Calculated properties

Q: What does r²SCAN+rVV10 give for AlN in the NaCl (B1) structure containing 8.33% lithium and 16.7% hafnium on the metal sites (zero stress, one Al36Hf8Li4N48 special quasirandom structure (SQS))?
A: The mean Bader charge of Al is 2.53 e, the mean Bader charge of Li is 0.88 e, the mean Bader charge of Hf is 2.39 e and the mean Bader charge of N is -2.37 e.

Q: What does r²SCAN+rVV10 give for anion-substituted WZ Al0.75Sc0.25N ([As] = 4.17% of anions) (zero stress, one Al36Sc12N46As2 special quasirandom structure (SQS))?
A: The mean Bader charge of Al is 2.48 e and the mean Bader charge of N is -2.35 e.